First-principles data

At the r2SCAN level, intermetallic TaW2Mo8 [C2/m] shows a distance between nearest molybdenum atoms of 2.70 Å, a minimum W–Mo interatomic distance of 2.73 Å and a minimum Ta–Mo interatomic distance of 2.75 Å.

At the r2SCAN level, TaZn [Cmme] shows a distance between nearest zinc atoms of 2.60 Å and a distance between nearest tantalum atoms of 2.78 Å.

At the r2SCAN level, intermetallic Sr2Au7Sn [P-4m2] shows a distance between nearest gold atoms of 2.66 Å, a minimum Au–Sn interatomic distance of 2.85 Å and a minimum Sr–Au interatomic distance of 3.25 Å.

According to r2SCAN, CN2NdO2Pr [P3m1] has a minimum C–N interatomic distance of 1.23 Å, a minimum Nd–O interatomic distance of 2.35 Å and a minimum Pr–O interatomic distance of 2.36 Å.

At the r2SCAN level, Mg2Ag2Al [C2/c] shows a minimum Ag–Al interatomic distance of 2.74 Å and a minimum Mg–Ag interatomic distance of 2.84 Å.

At the r2SCAN+U level, lanthanum chromium oxide (LaCrO3) [Imma] shows a minimum Cr–O interatomic distance of 1.97 Å and a minimum La–O interatomic distance of 2.40 Å.

According to r2SCAN+U, FMn2O3 [C2] has a minimum Mn–O interatomic distance of 1.85 Å and a minimum Mn–F interatomic distance of 1.95 Å.

At the r2SCAN level, LaMg4Rh2 [P42/mnm] shows a minimum Mg–Rh interatomic distance of 2.71 Å and a minimum La–Rh interatomic distance of 2.93 Å.